NaTlBr2Cl2 (Cm) was studied in rev-vdW-DF2, where its V/N equals 28.4 Å3/atom.
Rb4CdZnSn2 (C2/m) was studied in SG4, where its VRH shear modulus G equals 6.70 GPa, its E_Hill equals 17.20 GPa, its νH equals 0.284, its longitudinal wave speed cL in a polycrystal equals 2.361 km/s and its isotropic aggregate VS equals 1.297 km/s.
Within MACE-MPA-0 (machine-learned potential), Ti2Mo2Ru (I4/mmm) ([100] axis strained uniaxially by +1.2%) is found to have a V/N of 15.6 Å3/atom.
Within rev-vdW-DF2, Ag2BiF8 (C2/m) is found to have a V/N of 15.6 Å3/atom.
Mg2GeTe4 (I-42m) was studied in r2SCAN meta-GGA, where its V/N equals 35.2 Å3/atom.
Within DFT (PBEsol), MoSiGe (P3212) (+1.5% biaxial strain in the (11-20) plane) is found to have a strain energy of 8.499 meV atom⁻¹ and a mean biaxial stress (tension positive) of 6.386 GPa.
Y8C2BiSb3 (Amm2) was studied in HSE06 hybrid DFT (remark: doubtful: it includes the strain energy of another functional's geometry), where its formation energy from the elements equals -0.93 eV atom⁻¹.
Within HSE06 hybrid DFT, Zn4Sn3SiP8 (C2) (biaxially strained by +1.2% in the (001) plane) is found to have a d_max from Sn to its first coordination shell of 2.548 angstrom and a strain perpendicular to the (001) plane of -0.667 %.
Within rev-vdW-DF2, TiSn3S8 (P3m1) ([1-100] axis strained uniaxially by -2%) is found to have a strain energy of 3.372 meV atom⁻¹ and a uniaxial tensile stress (negative in compression) of -2.407 GPa.
Within BEEF-vdW, Fe2Ni (Immm) (+1% biaxial strain in the (010) plane) is found to have a calculated E_gap of 0.00 eV.
Within HSE06@PBE, MgPbSSe (P-6m2) is found to have a calculated E_gap of 1.14 eV.
Within MACE-MPA-0 (machine-learned potential), SrTaSbO6 (P312) (remark: without LO-TO splitting) is found to have a highest Γ-point phonon frequency of 709 cm^-1.